DFT results

HSE06 predicts that SnNbGe2 in Pmc21 has a lowest optical phonon at the zone centre (negative if imaginary) of 66.96 cm⁻¹.

PBEsol gives CaCo2Ge2 in I4/mmm a lowest optical phonon at the zone centre (negative if imaginary) of 147.6 cm⁻¹.

rVV10 predicts that HfZrSnS6 in P312 (on the lattice of HfZrSnSe6) has a lowest optical phonon at the zone centre (negative if imaginary) of 20.08 cm⁻¹.

EAM (force field) predicts that Ni₃Ag₂Co₃ in P3m1 has a lowest optical phonon at the zone centre (negative if imaginary) of 35.65 cm⁻¹.

LDA predicts that O in P4₂/mnm (P = 4.5 GPa) has a lowest optical phonon at the zone centre (negative if imaginary) of 28.10 cm⁻¹.

PET-MAD-S 1.6 (machine-learned potential) predicts that ZrRb₂F₆ in Fm3̄m has a lowest optical phonon at the zone centre (negative if imaginary) of -59.25 cm⁻¹.

HSE06 predicts that HgCdSr₄As₄ in Cm (under biaxial strain of +1% in the (001) plane) has a lowest optical phonon at the zone centre (negative if imaginary) of 46.70 cm⁻¹.

r2SCAN predicts that RbHBrI in Pm has a lowest optical phonon at the zone centre (negative if imaginary) of 33.78 cm⁻¹, a mean electronic relative permittivity of 2.507 and a long-wavelength refractive index (mean over directions) of 1.583.